DFT results

Formula  Symmetry  System  Theory  Remark  Result
β-Si₃N₄(0001) covered with NH₂ (6.0 nm⁻²) and NH (6.0 nm⁻²)  -  band of the rock of CH3 bonded to N (the highest in wavenumber of 4 such; 2 modes per cell) at the reacting site after the step N-H* + HfCp(NMe2)3 → N-Hf(C5H5)(NMe2)2* + HNMe2, cell area 1.5 nm²  DFT (PBEsol)  not checked against measurements; the product may have lower forms  out-of-plane IR intensity per cell 2.5 km/mol
dissociation of adsorbed CF₂CCHC(CF₂)OH into CF₂CCHC(CF₂)O* and H* on Al-terminated θ-CuAl₂(001)  -  -  rev-vdW-DF2  -  O-H bond length in the transition state (breaking bond) 1.26 angstrom; ν‡ (magnitude of the imaginary frequency, fixed slab) 1098 1/cm; net adsorbate charge at the transition state from Bader analysis -3.48 e; zero-point vibrational energy correction to the forward reaction barrier -0.18 eV
Mo  Im3̄m, #229  Ru solute atom at the (110) surface, unreconstructed vicinal (5 4 1̄) surface, steps along [11̄1], terrace width 11.5 Å, one Ru per 8.1 Å of step length, Ru adatom at a terrace site  r2SCAN+rVV10 on rescaled PBEsol geometries  -  Ru site moment, m(Ru) 0.0 μ_B
gaseous CoH(CO)⁺  -  quartet, cation of: carbonylhydridocobalt  ωB97M-V//ωB97X-D3(BJ)  a ground state's spin is unsure  E_elec(S = 1/2) − E_elec(S = 3/2) 0.17 eV
diamond-cubic Ge  -  vanadium at a substitutional site  HSE06 hybrid DFT  a further charge may be stable; this method missed its lab check  most positive stable charge state 0.00 e; minimum stable charge state -1 e
H atom transfer from adsorbed CH₃CH₂CH₃ to the Si-terminated C54-TiSi₂(111) surface, leaving CH₃CHCH₃*  -  -  r2SCAN+rVV10//rev-vdW-DF2  the same calculation in rev-vdW-DF2 missed its lab check  energy barrier for the surface reaction from the adsorbed initial state 1.50 eV; transition-state energy relative to the gas-phase reactant 1.20 eV
O-precovered Ru(0001) (0.25 ML, hcp sites, 2×2)  -  S atom (in F3S; bonded to 3 F, and to Ru of the surface) of reacted SF4 (split into F3S (on Ru) and F (on Ru)), coverage 0.99 × 10¹⁴ cm⁻²  RPBE ΔSCF on r2SCAN+rVV10 geometries  its lab check passed, but had no case like this; other products may be lower  S 2p3/2 binding energy (referenced to the Fermi level, calibrated to one measured line) 166.98 eV
gaseous B(OH2)  -  name: aquaboron  B2GP-PLYP-D3(BJ)//ωB97X-D3(BJ)  not checked against measurements  negative-ion vertical detachment energy (ion made up of loosely held fragments) 2.57 eV